First-principles data

## step in which adsorbed MoF6 and adsorbed SiCl3 react to give adsorbed MoF5 and adsorbed SiCl3F on Si-terminated tetragonal MoSi2(112)
harmonic transition-state theory on RPBE//rev-vdW-DF2 results
remark: the path may rise further; only an estimate, as no saddle converged; further bonds break past the saddle
log10 of the forward rate coefficient in s⁻¹ per surface site at 200 °C, for unit coverages of the reactants: -2.8
log10 of the forward rate coefficient in s⁻¹ per surface site at 300 °C, for unit coverages of the reactants: -0.4
log10 of the forward rate coefficient in s⁻¹ per surface site at 400 °C, for unit coverages of the reactants: 1.3
log10 of the site-normalized backward rate constant in s⁻¹ at unit coverages, 300 °C: 2.9

## orthorhombic Y2Ru3Ge5 (space group Ibam), crystal structure from r2SCAN, cell edges c, a, b in order of increasing length
LAK results
G/A (ballistic) across (111): 0.107 ×10¹⁵ S/m²

## polar orthorhombic (Pca21) ZrO2 with Ba on 3.12% of the cation sites and compensating vacancies on 1.56% of the O sites, (111) film with εxx = εyy = -1% in the film plane, one quasirandom Zr31BaO63 supercell, monodomain, index 1 for the long axis, index 3 for the polarization direction relative to fluorite
r2SCAN+rVV10 results
remark: not checked against measurements
piezoelectric tensor element e33: -1.94 C m⁻²
piezoelectric tensor element e31: -1.45 C m⁻²
piezoelectric tensor element e32: -2.16 C m⁻²
piezoelectric tensor element e15: -0.21 C m⁻²
piezoelectric tensor element e24: 0.65 C m⁻²

## amorphous InGaZnO4, O atom (of a hydroxyl; neighbours Zn at 1.99 Å (which has 4 O), Zn at 2.04 Å (6 O), In at 2.15 Å (6 O); H at 1.007 Å; 1.01 Å from the defect) at interstitial H (charge +1; as a hydroxyl; nearest metals Zn at 2.3 Å, Zn at 2.3 Å, Zn at 2.6 Å, Zn at 2.6 Å and In at 2.8 Å), broadening = 1 eV, energy calibrated to expt. ZnO peak
LAK with a full core hole on r2SCAN geometries results
remark: not checked against measurements; a learned potential made the glass
O K-edge absorption cross section at the 1st of 5 peaks: 0.84 Mb
O K-edge absorption cross section at the 2nd of 5 peaks: 0.83 Mb
O K-edge absorption cross section at the 3rd of 5 peaks: 1.02 Mb
oxygen K-edge X-ray absorption cross section at peak 4 of 5: 1.01 Mb
oxygen K-edge X-ray absorption cross section at peak 5 of 5: 0.49 Mb

## AlN(0001) with three NH2 and one NH3 per four surface Al atoms, reaction Ru(dmbd)(CO)3 → Ru(dmbd)(CO)2* + CO (Ru(dmbd)(CO)3 = tricarbonyl(2,3-dimethylbutadiene)ruthenium), A = 1.00 nm², P = 10 Pa
transition-state theory on optB88-vdW//r2SCAN+rVV10 results
remark: not checked against measurements; the polar slab has an unscreened field
−kB d ln k_des/d(1/T) of the gaseous product at 250 °C: 0.19 eV
log10 k in s⁻¹ for the product desorption step at 250 °C: 11.9

## a free-standing (100) film of 4 cation layers cut from monoclinic (P21/c) ZrO2, bare
r2SCAN+rVV10 results
remark: not checked against measurements; the k-mesh can miss a band edge
bulk-referenced electron affinity (average of the two surfaces): 3.63 eV

## free-standing (010) slab of polar orthorhombic (Pca21) HfO2 with 6 cation layers, polar axis along c, 1 O per surface replaced by 2 F each, per 26 Å² cell
r2SCAN+rVV10 results
remark: the same calculation in HSE06 missed its lab check; the k-mesh can miss a band edge
ionization energy from the bulk VBM averaged over both surfaces: 9.09 eV

## Ge(100)-(2×1), with one Cl on each dimer atom, surface Ge atom (bonded to 4 Ge; 3.3 Å below the surface's top heavy atom; one of 8 alike)
PBEsol ΔSCF on r2SCAN+rVV10 geometries results
remark: a 3p hole stands in for the 3d one
Ge 3d5/2 ionization potential (IP, relative to vacuum, aligned to one experimental line): 35.14 eV
germanium 3d5/2 core-electron binding energy shift (ΔCEBE) from the same level in the substrate: -0.06 eV

## amorphous SiO2 bearing 4.1 silicon-bound CH3 groups per square nanometer, Al atom (in C2H6Al; bonded to 2 C, and to O of the surface) of reacted AlMe3 (split into C2H6Al (on O) and CH3 (on Si)), surface concentration Γ = 0.69 nm⁻²
r2SCAN+rVV10 results
remark: one small patch, and a learned potential made the glass; other products may be lower
smallest bonded Al–C distance: 1.94 Å
maximum Al–C bond length: 1.95 Å
bond length between adsorbate Al and surface O: 1.71 Å
height above the topmost non-hydrogen atom of the adsorbate-free surface: 1.0 Å

## C in place of one Mo atom 1.4 Å below the Mo(100) surface, C relaxes off the site
rev-vdW-DF2 results
remark: metastable, as a structure with a displaced host atom lies lower
height h of C above the top atoms of the bare surface: 0.30 Å
off-centre displacement of the carbon atom: 1.74 Å
nearest C–Mo separation: 2.06 Å
QTAIM charge of C: -1.21 e
max. host atom displacement: 0.44 Å

## zinc-blende SiGe (space group F-43m), Ga on Si's site next to interstitial H, an ordered alloy, charge 0, Cs symmetry, atom: the defect's H, with 1 Ge and 1 Ga as neighbours
r2SCAN meta-GGA results
on-site force constant along the stiffest axis (all other atoms fixed): 17.5 eV/Å²
on-site force constant along the intermediate principal axis (all other atoms fixed): 0.40 eV/Å²
EZP(H) − EZP(D) in the harmonic approximation: 48 meV

## Nb substituting for Ti in free-standing monolayer TiS3
r2SCAN+rVV10 results
remark: a lower bound, as the guest's own compounds aren't counted; not checked against measurements
neutral defect formation energy (Ti-rich, Nb from bcc Nb): 0.73 eV
neutral defect formation energy (S-rich, Nb from bcc Nb): -3.74 eV

## reaction AlH2(acac)* → AlH(acac)* + H* on Al/Sc-terminated Al3Sc(111), acac: acetylacetonate
r2SCAN+rVV10//rev-vdW-DF2 results
remark: this method puts whole depositions too far uphill
reaction energy at infinite separation of the adsorbed species: -0.33 eV

## alpha-alumina, N atom occupying an O lattice site, q = -1, defect density 1×10²⁰ cm⁻³, RTA at 300 K, without phonon-carrier scattering
PBEsol (partly with r2SCAN force constants) + T-matrix and Boltzmann transport results
remark: the same calculation in r2SCAN missed its lab check on dopants that give free carriers; the defect's scattering is probably a little low
vibrational frequency below which modes carry 50% of the phonon heat flux: 4.8 THz
phonon MFP Λ at κ_cum/κL = 50%: 52 nm

## GeBrI⁻ formation by electron attachment to gas-phase GeBrI2 with loss of a neutral iodine atom
PBE0-D3(BJ)//ωB97X-D3(BJ) results
remark: not checked against measurements
0 K thermochemical limit for the reaction: -0.65 eV

## Si(100)-(2×1):H with H–Si–Si–H dimers, adsorbed product of the step Si-H* + SiH(NMe2)3 → Si-SiH(NMe2)2* + HNMe2, surface concentration Γ = 0.85 nm⁻²
r2SCAN on r2SCAN+rVV10 geometries results
remark: the product may have lower forms
vacuum-level shift upon adsorption (vs. the adsorbate-free surface): -0.45 eV

## the gas-phase dissociative electron attachment e⁻ + CHBrI2 → CBrI2⁻ + H
PBE0-D3(BJ)//ωB97X-D3(BJ) results
remark: not checked against measurements
0 K thermochemical limit for the reaction: 1.45 eV

## AlH(N(CH3)2)2 adsorbed on Al-terminated RuAl(100)
r2SCAN+rVV10//rev-vdW-DF2 results
remark: the same calculation in rev-vdW-DF2 missed its lab check
adsorption energy (negative values indicate binding): -3.60 eV
ΔEf [Al(s), CH4(g), NH3(g), H2(g) reference]: 0.62 eV

## amorphous oxide of In and Zn in the atomic ratio 1:3, Zn atom (bonded to 3 O; to 4 O without the defect; 2.89 Å from the defect) at an O vacancy holding one H (charge -1; as H on metal; the missing O was bonded to 1 In and 3 Zn; nearest metals Zn at 1.5 Å, Zn at 1.7 Å, Zn at 1.8 Å, Zn at 2.6 Å and Zn at 2.9 Å)
HSE06 on r2SCAN geometries results
remark: such values missed their lab check; a learned potential made the glass; metals trap two of the electrons, and in HSE06 such forms are almost never as stable as charge +1
⁶⁷Zn NQCC (C_Q): 46.4 MHz

## LuSi (space group Cmcm)
HSE06 hybrid DFT results
remark: not checked against measurements
G/A (ballistic) across (001): 0.765 ×10¹⁵ S/m²
G/A (ballistic) across (100): 0.229 ×10¹⁵ S/m²
G/A (ballistic) across (010): 0.301 ×10¹⁵ S/m²
G/A (ballistic) across (110): 0.244 ×10¹⁵ S/m²
G/A (ballistic) across (101): 0.590 ×10¹⁵ S/m²
G/A (ballistic) across (011): 0.723 ×10¹⁵ S/m²

## fcc-Ir(111)/C49-ZrSi2(001) interface, listed bottom to top, common cell with 17:4 surface unit cells, peak strain 1.6%, successive crystals' close-packed directions rotated 11°
PBEsol + Landauer transport results
remark: the same calculation in r2SCAN missed its lab check on sharp joins of pure metals; an idealized interface; may not be converged
Sharvin-corrected specific resistance: 3.47 fΩ m²
R̄ (incident from bottom Ir): 89.6 %
averaged electron reflection probability from the overlying ZrSi2 side: 47.7 %
areal Landauer conductance: 0.1980 ×10¹⁵ S/m²

## a free-standing (-101) film of 8 cation layers cut from monoclinic (P21/c) Hf0.5Zr0.5O2, Hf and Zr in alternate planes, at -1.5% biaxial strain, bare
HSE06 on r2SCAN+rVV10 geometries results
remark: not checked against measurements; the k-mesh can miss a band edge
bulk-referenced electron affinity (average of the two surfaces): 2.27 eV

## beta-gallium oxide, Ti–vacancy complex (Ti_Ga–V_Ga), charge 0, spin 1, on the Ga site with 4 O at a mean 1.84 Å and the Ga site with 4 O at a mean 1.84 Å, about C2h symmetry, nucleus: Ti with 6 O at 1.96 to 1.97 Å, part of the defect, 3.71 Å from the atom with the most spin
HSE06 hybrid DFT results
remark: not checked against measurements; the sign means little, as η is near 1
⁴⁷Ti quadrupolar coupling constant: -19.8 MHz
EFG asymmetry parameter η: 0.97

## gas-phase reaction NbF5(PMe3) → NbF5 + PMe3
a collision-limit estimate on PBE0-D3(BJ) results
remark: not checked against measurements
log10 k∞ (s⁻¹), upper bound, 200 °C: 5.0
log10 k∞ (s⁻¹), upper bound, 300 °C: 7.1
log10 k∞ (s⁻¹), upper bound, 400 °C: 8.6